Relaxed structures from a DFT study of these cases:
- an O vacancy with 2 N in place of 2 O beside it near the interface of amorphous Al2O3 on β-Ga2O3(-201)
- an O vacancy near the interface of amorphous Al2O3 on β-Ga2O3(-201)

They can include metastable forms and reference structures, such as a clean host or a free molecule. Learned potentials proposed many of the starting structures, and made any amorphous part.

A periodic cell (Al48Ga60N2O159, charge +3, net moment 1 μB), relaxed in r2SCAN:
269
Lattice="10.5862 0 0 0.3246 10.5813 0 0 0 25.3893" pbc="T T T"
Al 0.458 9.921 0.044
Ga 5.949 8.688 0.129
Ga 3.663 6.666 0.229
Ga 9.867 2.255 0.372
Ga 7.82 0.148 0.452
Ga 1.682 4.235 0.454
O 3.372 4.862 0.803
O 5.436 6.95 0.782
O 7.598 9.067 1.022
O 0.984 2.662 1.074
O 6.192 4.016 1.148
O 0.392 5.513 1.073
O 4.749 9.964 1.107
O 9.581 0.471 1.181
O 3.875 1.921 1.239
O 8.377 6.136 1.17
O 6.637 1.441 1.252
O 2.593 7.706 1.28
O 10.478 8.496 1.313
O 1.836 10.432 1.317
O 8.809 3.395 1.417
Ga 6.452 5.892 2.023
Ga 4.33 3.771 2.086
Ga 2.067 1.611 2.245
Ga 8.681 8.03 2.202
Ga 3.2 9.283 2.177
Ga 1.03 7.193 2.255
Ga 5.054 0.804 2.431
Ga 7.26 2.908 2.482
Ga 9.372 4.954 2.496
Ga 10.833 10.123 2.645
O 4.927 5.322 3.119
O 2.752 3.226 3.159
O 7.107 7.373 3.16
O 3.307 0.399 3.308
O 5.499 2.535 3.341
O 9.885 6.724 3.268
O 7.652 4.643 3.367
O 2.065 6.043 3.434
O 4.275 8.201 3.427
O 1.481 8.844 3.419
O 0.616 1.089 3.5
O 9.245 9.462 3.464
O 6.446 10.269 3.519
O 8.312 1.78 3.612
O 10.512 3.938 3.586
Ga 3.776 6.507 3.964
Ga 5.975 8.549 4.024
Ga 1.652 4.371 4.078
Ga 7.782 0.117 4.173
Ga 9.997 2.276 4.168
Ga 9.75 6.893 5.141
Ga 3.191 0.542 5.164
Ga 5.376 2.662 5.199
Ga 7.554 4.774 5.216
Ga 1.379 8.973 5.259
O 4.888 0.981 5.75
O 7.063 3.096 5.795
O 9.252 5.222 5.752
O 0.839 7.301 5.761
O 3.059 9.461 5.781
O 1.489 4.508 5.946
O 3.661 6.624 5.875
O 5.854 8.731 5.914
O 7.677 0.284 6.023
O 2.064 1.734 5.986
O 9.859 2.408 6.022
O 4.225 3.858 5.952
O 6.405 5.971 5.955
O 8.604 8.068 5.961
O 10.793 10.186 6.011
Ga 4.848 5.399 6.944
Ga 4.097 8.37 6.948
Ga 0.5 1.161 6.996
Ga 8.098 2.042 7.044
Ga 2.679 3.279 6.973
Ga 10.281 4.161 6.998
Ga 1.897 6.252 6.959
Ga 7.049 7.497 6.954
Ga 9.227 9.604 6.989
Ga 6.251 10.499 6.987
O 9.304 0.803 8.045
O 0.92 2.927 8.002
O 3.107 5.046 7.999
O 0.347 5.673 8.026
O 5.276 7.141 7.976
O 2.523 7.801 7.97
O 7.461 9.24 7.997
O 4.729 9.912 8.031
O 6.547 1.444 8.094
O 8.732 3.573 8.075
O 3.715 2.239 8.249
O 8.067 6.442 8.247
O 10.247 8.555 8.248
O 1.531 0.109 8.259
O 5.879 4.352 8.257
Ga 3.236 0.545 8.757
Ga 5.398 2.679 8.818
Ga 7.571 4.779 8.828
Ga 9.771 6.868 8.785
Ga 1.371 8.989 8.753
Ga 0.795 3.089 9.84
Ga 5.177 7.261 9.825
Ga 7.372 9.373 9.836
Ga 9.186 0.945 9.889
Ga 2.986 5.175 9.856
O 0.296 1.42 10.443
O 6.858 7.701 10.438
O 2.481 3.508 10.453
O 4.666 5.619 10.473
O 9.033 9.85 10.475
O 3.177 0.693 10.649
O 1.814 6.37 10.647
O 3.985 8.438 10.59
O 1.231 9.141 10.627
O 5.307 2.792 10.726
O 10.215 4.265 10.65
O 7.454 4.873 10.726
O 9.648 7.024 10.668
N 5.959 0 10.832
O 8.085 2.063 10.881
Ga 1.337 0.319 11.594
Ga 0.254 5.807 11.646
Ga 2.428 7.9 11.61
Ga 4.603 9.942 11.583
Ga 3.553 2.458 11.698
Ga 8.695 3.708 11.706
Ga 7.888 6.674 11.708
Ga 10.082 8.779 11.667
Ga 6.446 1.644 11.819
Ga 5.695 4.582 11.755
O 2.831 9.645 12.606
O 2.035 1.802 12.657
O 4.116 4.023 12.679
O 6.337 6.099 12.744
O 8.517 8.234 12.686
O 10.655 10.367 12.656
O 9.117 5.474 12.777
O 0.661 7.612 12.786
O 5.677 8.93 12.829
O 9.75 2.68 12.92
O 6.956 3.314 12.921
O 1.288 4.767 12.862
O 4.825 1.304 12.976
O 3.425 6.932 12.954
Ga 0.9 3.054 13.301
Ga 9.185 1.01 13.358
Ga 2.962 5.229 13.438
Ga 5.137 7.297 13.436
Ga 7.343 9.383 13.433
N 7.302 0.678 13.655
Al 2.69 9.715 14.354
Al 9.209 5.581 14.57
Al 0.527 7.722 14.586
Al 4.605 1.004 14.725
Al 7.067 3.466 14.723
O 4.344 9.948 14.837
O 0.942 2.978 15.146
O 8.757 3.969 15.142
O 0.224 6.067 15.123
O 1.319 0.293 15.166
O 5.689 4.535 15.196
O 2.105 8.279 15.177
O 9.221 1.115 15.253
O 2.929 5.118 15.251
O 8.007 6.675 15.314
O 5.302 7.351 15.3
O 7.296 9.361 15.319
O 3.619 2.301 15.405
O 9.966 8.832 15.454
Al 7.356 0.607 15.936
Al 6.4 6.073 15.868
Al 1.952 1.759 15.992
Al 9.977 2.885 16.043
Al 4.071 3.948 16.084
Al 5.495 8.991 16.106
O 7.073 2.409 16.2
Al 10.585 10.435 16.157
Al 1.442 5.261 16.423
Al 8.43 8.204 16.372
O 5.435 0.369 16.519
Al 2.329 8.401 16.97
O 0.128 1.511 17.138
O 10.621 4.239 17.134
O 3.964 9.114 17.259
O 8.627 10.478 17.283
O 2.656 4.231 17.402
O 6.857 5.298 17.369
O 1.526 6.856 17.357
O 6.706 8.184 17.369
O 1.043 9.573 17.472
O 2.613 1.11 17.554
O 5.023 3.54 17.666
O 9.291 7.183 17.69
Al 4.105 0.219 17.807
Al 6.83 3.401 17.826
Al 1.089 0.549 18.314
Al 8.213 5.872 18.325
Al 3.76 4.138 18.733
O 8.486 4.085 18.664
Al 0.332 7.372 18.681
Al 10.252 4.058 18.841
Al 7.756 0.448 18.888
O 6.676 1.891 18.95
Al 6.598 8.199 19.147
O 4.478 0.423 19.542
O 10.619 5.728 19.54
O 2.024 7.897 19.649
O 4.117 5.569 19.673
O 7.504 6.729 19.704
O 4.888 8.306 19.715
O 0.475 2.847 19.833
O 7.516 9.575 19.759
O 10.235 8.625 19.914
O 1.132 0.179 19.964
O 9.127 0.642 19.953
O 3.475 2.906 19.97
Al 5.257 2.086 20.197
Al 3.551 7.178 20.159
Al 1.946 3.058 20.829
Al 4.449 9.731 20.755
O 5.828 3.706 20.895
Al 1.245 9.123 20.895
Al 10.558 1.265 20.98
Al 8.989 9.586 20.997
Al 5.008 5.279 21.319
Al 0.292 5.779 21.305
Al 7.962 6.463 21.409
O 1.649 4.654 21.65
O 2.933 9.44 21.735
O 9.209 5.199 21.813
O 4.046 6.836 21.826
O 5.413 1.448 21.885
O 8.63 8.008 21.945
O 10.59 10.208 21.939
O 1.548 1.82 21.968
O 0.84 7.33 21.959
O 6.372 6.234 22.052
O 5.553 9.302 22.056
O 9.472 2.185 22.22
O 8.125 10.561 22.332
Al 5.592 3.096 22.728
O 4.262 4.345 22.696
Al 6.13 0.062 22.756
Al 5.453 7.634 22.833
Al 8.862 3.715 22.91
Al 2.645 4.758 23.166
Al 9.237 0.642 23.276
O 7.163 3.677 23.461
Al 3.094 9.413 23.556
Al 1.725 1.724 23.71
Al 0.959 7.365 23.72
Al 8.61 8.25 23.732
O 6.897 7.936 23.988
O 3.039 0.53 24.096
O 2.044 3.416 24.146
O 2.184 6.143 24.179
O 9.855 7.007 24.235
O 4.255 8.168 24.182
O 1.506 8.951 24.231
O 0.216 1.023 24.356
O 5.256 2.375 24.367
O 9.73 4.13 24.403
O 9.4 9.707 24.406
O 6.168 10.474 24.497
O 8.246 1.66 24.672
Al 6.784 2.865 25.143
Al 4.468 0.953 25.163
Al 9.571 5.633 25.315

A periodic cell (Al48Ga60N2O159, charge +3, net moment 1 μB), relaxed in r2SCAN:
269
Lattice="10.5862 0 0 0.3246 10.5813 0 0 0 25.3893" pbc="T T T"
Al 0.45 9.912 0.042
Ga 5.948 8.677 0.14
Ga 3.66 6.659 0.226
Ga 7.812 0.141 0.44
Ga 9.864 2.247 0.361
Ga 1.682 4.223 0.463
O 3.371 4.855 0.802
O 5.43 6.943 0.785
O 7.6 9.06 1.019
O 0.977 2.651 1.076
O 6.193 4.013 1.146
O 0.388 5.498 1.075
O 4.749 9.959 1.097
O 9.575 0.463 1.173
O 6.641 1.44 1.246
O 3.873 1.914 1.233
O 8.375 6.123 1.164
O 2.59 7.701 1.274
O 10.475 8.488 1.305
O 1.833 10.427 1.309
O 8.806 3.389 1.404
Ga 6.454 5.885 2.014
Ga 4.335 3.766 2.078
Ga 2.068 1.603 2.237
Ga 1.029 7.19 2.246
Ga 8.684 8.024 2.194
Ga 3.198 9.278 2.167
Ga 5.056 0.802 2.422
Ga 7.264 2.905 2.477
Ga 9.374 4.948 2.49
Ga 10.832 10.119 2.637
O 4.934 5.313 3.113
O 7.113 7.364 3.149
O 2.754 3.221 3.151
O 3.308 0.395 3.293
O 5.503 2.531 3.329
O 9.889 6.718 3.26
O 7.661 4.634 3.363
O 2.068 6.042 3.421
O 4.281 8.201 3.407
O 1.482 8.84 3.405
O 0.619 1.082 3.493
O 9.248 9.453 3.456
O 6.452 10.267 3.5
O 8.317 1.776 3.602
O 10.515 3.934 3.578
Ga 3.783 6.506 3.938
Ga 5.984 8.545 4.001
Ga 1.655 4.37 4.06
Ga 7.786 0.112 4.158
Ga 10 2.271 4.156
Ga 3.193 0.55 5.145
Ga 9.761 6.892 5.128
Ga 5.385 2.666 5.183
Ga 7.569 4.771 5.211
Ga 1.382 8.979 5.242
O 4.892 0.986 5.728
O 7.071 3.096 5.789
O 9.265 5.225 5.751
O 3.679 6.634 5.845
O 0.847 7.306 5.75
O 3.064 9.467 5.756
O 4.239 3.87 5.928
O 1.493 4.523 5.928
O 6.424 5.983 5.925
O 8.617 8.064 5.949
O 5.875 8.735 5.886
O 7.683 0.281 6.005
O 2.061 1.745 5.958
O 9.86 2.414 6.01
O 10.787 10.189 5.98
Ga 2.679 3.295 6.939
Ga 4.869 5.414 6.91
Ga 1.91 6.258 6.933
Ga 7.071 7.492 6.94
Ga 4.118 8.372 6.903
Ga 0.494 1.166 6.969
Ga 8.111 2.043 7.036
Ga 10.287 4.169 6.995
Ga 9.238 9.603 6.974
Ga 6.269 10.494 6.954
O 5.309 7.161 7.94
O 2.554 7.795 7.946
O 9.309 0.799 8.024
O 0.926 2.943 7.981
O 3.127 5.067 7.957
O 0.369 5.673 8.043
O 7.484 9.232 7.979
O 4.743 9.912 7.98
O 6.55 1.447 8.062
O 8.749 3.575 8.08
O 1.528 0.094 8.19
O 3.718 2.253 8.19
O 5.911 4.386 8.224
O 10.264 8.54 8.227
O 8.083 6.431 8.257
Ga 3.234 0.548 8.654
Ga 5.402 2.71 8.725
Ga 1.39 8.976 8.715
Ga 9.781 6.867 8.794
Ga 7.595 4.769 8.866
Ga 0.796 3.126 9.82
Ga 2.983 5.25 9.799
Ga 5.227 7.325 9.78
Ga 7.454 9.357 9.821
Ga 9.227 0.953 9.879
O 0.338 1.435 10.372
O 2.495 3.577 10.383
O 4.665 5.696 10.411
O 6.907 7.704 10.439
O 9.114 9.841 10.433
O 3.153 0.703 10.519
O 5.338 2.883 10.621
O 1.831 6.421 10.643
O 4.056 8.498 10.553
O 1.289 9.127 10.58
O 10.256 4.258 10.747
O 9.643 7.032 10.698
N 6.047 0.018 10.759
O 8.13 2.106 10.813
O 7.476 4.848 10.774
Ga 1.431 0.33 11.457
Ga 4.658 10.045 11.522
Ga 3.549 2.521 11.579
Ga 5.692 4.672 11.642
Ga 2.513 7.945 11.565
Ga 6.462 1.717 11.651
Ga 0.282 5.857 11.68
Ga 10.106 8.786 11.665
Ga 8.755 3.624 11.811
Ga 7.915 6.707 11.758
O 10.814 10.319 12.548
O 4.654 1.275 12.589
O 2.027 1.894 12.552
O 4.178 4.066 12.614
O 2.916 9.672 12.557
O 6.35 6.124 12.73
O 8.498 8.385 12.711
O 9.128 5.45 12.818
O 0.627 7.614 12.808
O 5.72 9.028 12.828
O 1.385 4.887 12.884
O 3.491 7.008 12.947
O 9.905 2.58 12.999
O 7.056 3.086 12.989
Ga 1.004 3.199 13.29
Ga 3.085 5.296 13.438
Ga 5.211 7.384 13.435
Ga 7.348 9.54 13.54
Ga 10.22 0.93 13.805
N 6.611 0.759 14.274
Al 4.726 1.023 14.322
Al 2.766 9.722 14.305
Al 9.236 5.508 14.611
Al 0.493 7.741 14.615
Al 7.149 3.28 14.808
O 1.361 0.447 14.853
O 4.378 10.074 14.907
O 0.243 6.057 15.137
O 1.015 2.97 15.183
O 8.818 3.888 15.173
O 5.774 4.435 15.191
O 3.007 5.101 15.24
O 2.074 8.354 15.164
O 9.254 1.065 15.305
O 3.813 2.276 15.268
O 8.009 6.589 15.314
O 5.313 7.323 15.306
O 7.259 9.265 15.393
O 9.909 8.802 15.549
Al 2.169 1.738 15.801
Al 6.399 6.001 15.864
Al 7.13 0.581 16.118
Al 10.029 2.844 16.13
Al 4.16 3.91 16.063
Al 5.504 8.952 16.211
O 7.172 2.389 16.408
Al 1.472 5.241 16.426
Al 8.388 8.062 16.376
Al 10.218 10.402 16.512
O 5.55 0.107 16.961
Al 2.267 8.41 16.962
O 10.651 4.232 17.169
O 10.544 1.493 17.285
O 3.898 9.053 17.277
O 2.616 1.093 17.43
O 2.692 4.205 17.365
O 6.847 5.258 17.393
O 1.501 6.855 17.352
O 6.715 8.035 17.406
O 1.023 9.63 17.444
O 8.594 10.47 17.366
O 5.035 3.509 17.687
O 9.279 7.117 17.715
Al 4.059 0.138 17.884
Al 6.844 3.392 17.919
Al 1.11 0.608 18.278
Al 8.177 5.85 18.366
Al 3.762 4.132 18.722
O 8.484 4.087 18.735
Al 0.311 7.333 18.718
Al 10.25 4.05 18.868
Al 7.665 0.441 18.966
O 6.641 1.892 19.066
Al 6.583 8.161 19.174
O 4.359 0.434 19.618
O 10.64 5.703 19.572
O 2.013 7.887 19.646
O 4.107 5.564 19.669
O 7.483 6.701 19.75
O 4.872 8.311 19.721
O 7.492 9.538 19.795
O 1.111 0.189 19.928
O 0.469 2.842 19.862
O 10.227 8.608 19.902
O 9.091 0.643 19.983
O 3.449 2.917 19.972
Al 3.539 7.17 20.148
Al 5.196 2.083 20.239
Al 4.412 9.712 20.791
Al 1.936 3.064 20.85
O 5.795 3.708 20.919
Al 1.218 9.106 20.873
Al 10.568 1.258 20.979
Al 8.999 9.522 21.003
Al 4.987 5.28 21.334
Al 0.284 5.768 21.334
Al 7.948 6.438 21.447
O 1.639 4.643 21.681
O 2.895 9.427 21.743
O 9.2 5.179 21.834
O 4.036 6.839 21.819
O 5.401 1.449 21.918
O 10.592 10.195 21.928
O 1.55 1.803 21.973
O 0.833 7.315 21.976
O 8.623 7.979 21.973
O 6.354 6.218 22.086
O 5.529 9.297 22.079
O 9.468 2.167 22.213
O 8.123 10.543 22.318
Al 5.584 3.102 22.747
O 4.252 4.352 22.723
Al 6.128 0.053 22.758
Al 5.44 7.625 22.848
Al 8.858 3.695 22.916
Al 2.635 4.747 23.189
Al 9.236 0.621 23.266
O 7.162 3.672 23.471
Al 3.077 9.398 23.56
Al 1.726 1.707 23.715
Al 0.949 7.353 23.73
Al 8.598 8.229 23.752
O 6.881 7.933 24
O 3.039 0.513 24.097
O 2.042 3.396 24.158
O 2.171 6.131 24.196
O 9.846 6.989 24.246
O 4.236 8.152 24.187
O 1.494 8.94 24.24
O 0.212 1.009 24.349
O 5.25 2.377 24.38
O 9.738 4.104 24.404
O 9.392 9.694 24.399
O 6.181 10.475 24.501
O 8.246 1.649 24.659
Al 6.784 2.855 25.149
Al 4.467 0.944 25.159
Al 9.568 5.608 25.315

A periodic cell (Al48Ga60N2O159, charge +4), relaxed in r2SCAN:
269
Lattice="10.5862 0 0 0.3246 10.5813 0 0 0 25.3893" pbc="T T T"
Al 0.458 9.924 0.038
Ga 5.955 8.676 0.142
Ga 3.67 6.65 0.21
Ga 7.829 0.136 0.439
Ga 9.88 2.244 0.354
Ga 1.688 4.223 0.452
O 3.38 4.847 0.807
O 5.447 6.929 0.777
O 7.604 9.058 1.031
O 0.986 2.654 1.083
O 6.206 4.005 1.147
O 0.397 5.503 1.073
O 4.759 9.947 1.097
O 9.59 0.459 1.18
O 3.881 1.902 1.234
O 8.382 6.121 1.164
O 6.653 1.425 1.259
O 2.608 7.688 1.277
O 10.487 8.482 1.307
O 1.847 10.419 1.31
O 8.814 3.377 1.407
Ga 6.471 5.866 2.008
Ga 4.342 3.75 2.074
Ga 2.079 1.591 2.233
Ga 1.038 7.172 2.239
Ga 8.697 8.011 2.191
Ga 3.208 9.268 2.171
Ga 5.072 0.785 2.419
Ga 7.272 2.887 2.482
Ga 9.385 4.936 2.482
Ga 10.845 10.101 2.636
O 2.769 3.202 3.148
O 4.942 5.302 3.107
O 7.119 7.352 3.146
O 3.325 0.374 3.293
O 5.509 2.515 3.327
O 9.898 6.704 3.256
O 7.665 4.624 3.355
O 2.075 6.024 3.418
O 4.288 8.184 3.414
O 1.498 8.821 3.403
O 0.634 1.064 3.488
O 9.261 9.436 3.456
O 6.458 10.249 3.508
O 8.326 1.76 3.602
O 10.522 3.917 3.568
Ga 3.787 6.488 3.937
Ga 5.989 8.528 4.007
Ga 10.014 2.252 4.144
Ga 1.663 4.347 4.05
Ga 7.797 0.094 4.153
Ga 3.212 0.507 5.146
Ga 9.773 6.859 5.123
Ga 5.393 2.628 5.18
Ga 7.572 4.746 5.203
Ga 1.403 8.938 5.24
O 4.908 0.946 5.736
O 9.273 5.19 5.734
O 0.861 7.269 5.75
O 7.081 3.063 5.774
O 3.677 6.596 5.847
O 3.084 9.425 5.768
O 2.071 1.698 5.94
O 4.24 3.825 5.92
O 1.503 4.472 5.915
O 6.421 5.957 5.915
O 8.629 8.038 5.938
O 5.877 8.706 5.897
O 7.699 0.252 6.002
O 9.877 2.367 5.995
O 10.812 10.149 5.98
Ga 2.684 3.24 6.927
Ga 4.862 5.378 6.897
Ga 1.923 6.21 6.928
Ga 7.072 7.471 6.93
Ga 4.123 8.332 6.925
Ga 0.525 1.118 6.963
Ga 8.131 2 7.009
Ga 10.305 4.116 6.965
Ga 9.253 9.57 6.964
Ga 6.278 10.456 6.964
O 9.331 0.752 8.013
O 0.933 2.874 7.968
O 8.755 3.531 8.033
O 3.126 5.002 7.955
O 0.385 5.62 7.998
O 5.299 7.116 7.952
O 2.565 7.748 7.963
O 7.496 9.204 7.975
O 4.756 9.87 8.018
O 6.559 1.415 8.051
O 1.556 0.057 8.223
O 3.705 2.186 8.186
O 5.901 4.337 8.179
O 8.102 6.407 8.196
O 10.283 8.519 8.227
Ga 3.256 0.497 8.741
Ga 5.383 2.67 8.69
Ga 9.81 6.82 8.729
Ga 1.412 8.938 8.729
Ga 7.594 4.742 8.756
Ga 0.81 3.017 9.808
Ga 2.986 5.144 9.804
Ga 5.191 7.247 9.802
Ga 7.425 9.297 9.825
Ga 9.25 0.858 9.856
O 0.345 1.34 10.421
O 2.491 3.472 10.397
O 4.668 5.59 10.41
O 6.9 7.624 10.378
O 9.097 9.766 10.446
O 3.189 0.637 10.618
O 5.273 2.803 10.578
O 10.24 4.185 10.625
O 7.477 4.826 10.642
O 1.846 6.331 10.632
O 9.703 6.945 10.607
O 1.315 9.074 10.607
O 4.083 8.404 10.697
N 6.318 10.504 10.749
O 8.12 2 10.77
Ga 1.449 0.252 11.545
Ga 6.416 1.636 11.525
Ga 3.523 2.415 11.625
Ga 8.712 3.618 11.648
Ga 0.292 5.733 11.616
Ga 7.926 6.559 11.591
Ga 2.48 7.848 11.631
Ga 10.154 8.666 11.605
Ga 5.686 4.551 11.65
Ga 4.724 9.932 11.705
O 2.012 1.791 12.647
O 4.146 3.946 12.644
O 8.602 8.101 12.584
O 10.777 10.221 12.588
O 4.768 1.181 12.716
O 6.94 3.235 12.698
O 9.13 5.367 12.702
O 6.334 6.048 12.677
O 2.935 9.612 12.663
O 1.314 4.713 12.843
O 0.705 7.535 12.775
O 9.764 2.573 12.891
O 3.423 6.841 12.96
O 5.857 8.855 12.977
Ga 0.895 3.049 13.376
Ga 2.987 5.135 13.448
Ga 5.108 7.235 13.415
Ga 9.67 0.898 13.509
Ga 7.48 8.466 13.891
Al 2.758 9.751 14.422
Al 4.606 1.214 14.509
Al 6.891 3.439 14.496
Al 9.141 5.527 14.498
Al 0.545 7.664 14.598
N 6.326 1.735 14.925
O 7.899 6.776 15.024
O 4.398 10.163 14.959
O 1.221 0.298 15.086
O 8.543 3.949 15.051
O 10.732 6.006 15.112
O 9.053 0.902 15.174
O 0.712 2.95 15.208
O 5.639 4.559 15.173
O 2.13 8.28 15.174
O 2.864 5.07 15.256
O 5.333 7.409 15.296
O 3.486 2.333 15.352
O 9.955 8.776 15.443
O 7.304 9.48 15.367
Al 6.411 6.079 15.854
Al 1.829 1.758 16.011
Al 7.338 0.668 16.1
Al 4.041 3.922 16.094
Al 9.645 2.856 16.223
Al 5.515 9.076 16.19
Al 10.544 10.369 16.191
Al 1.355 5.19 16.446
Al 8.477 8.485 16.671
O 5.623 0.191 17.044
O 7.942 2.321 16.98
Al 2.328 8.338 16.98
O 0.077 1.418 17.108
O 10.473 4.222 17.202
O 6.998 5.302 17.3
O 1.488 6.809 17.346
O 3.939 9.077 17.276
O 8.717 10.259 17.318
O 2.641 4.188 17.421
O 6.737 8.147 17.399
O 2.575 1.067 17.54
O 1.042 9.515 17.46
O 5.104 3.572 17.657
O 9.296 7.23 17.725
Al 4.06 0.175 17.922
Al 6.957 3.436 18.062
Al 1.054 0.494 18.304
Al 8.205 5.961 18.375
Al 3.798 4.136 18.725
Al 0.348 7.402 18.724
Al 7.738 0.515 18.89
Al 10.199 4.109 18.938
O 8.436 4.25 18.961
O 6.62 1.922 19.145
Al 6.573 8.255 19.179
O 10.66 5.756 19.575
O 2.047 7.897 19.635
O 4.355 0.449 19.661
O 4.151 5.575 19.666
O 7.456 6.791 19.739
O 4.87 8.344 19.73
O 7.516 9.619 19.756
O 9.128 0.703 19.919
O 0.455 2.863 19.851
O 10.258 8.608 19.93
O 1.117 0.169 19.968
O 3.472 2.938 19.984
Al 3.563 7.176 20.142
Al 5.191 2.074 20.277
Al 1.931 3.078 20.823
Al 4.391 9.725 20.813
Al 1.21 9.09 20.906
Al 9.014 9.588 20.945
Al 10.532 1.283 20.953
O 5.797 3.718 20.952
Al 5.004 5.299 21.345
Al 0.301 5.811 21.331
Al 7.959 6.479 21.421
O 1.648 4.661 21.671
O 9.217 5.226 21.844
O 4.053 6.851 21.819
O 2.889 9.427 21.771
O 10.576 10.229 21.936
O 5.383 1.469 21.964
O 1.545 1.823 21.956
O 0.868 7.343 21.995
O 8.624 8.024 21.95
O 6.378 6.234 22.091
O 5.529 9.31 22.087
O 9.477 2.201 22.233
O 8.127 10.569 22.318
Al 6.138 0.065 22.753
Al 5.591 3.122 22.765
O 4.271 4.379 22.752
Al 5.451 7.638 22.842
Al 8.87 3.731 22.911
Al 2.636 4.751 23.179
Al 9.239 0.641 23.255
O 7.173 3.677 23.487
Al 3.087 9.401 23.574
Al 1.729 1.711 23.693
Al 0.965 7.362 23.744
Al 8.618 8.257 23.721
O 6.898 7.958 23.999
O 3.043 0.522 24.098
O 2.046 3.398 24.151
O 2.183 6.131 24.205
O 9.855 7.012 24.243
O 4.253 8.153 24.197
O 1.507 8.945 24.26
O 0.222 1.018 24.355
O 5.262 2.386 24.407
O 9.741 4.122 24.412
O 9.396 9.711 24.408
O 6.193 10.493 24.503
O 8.256 1.656 24.674
Al 4.467 0.942 25.159
Al 6.815 2.856 25.159
Al 9.579 5.631 25.308
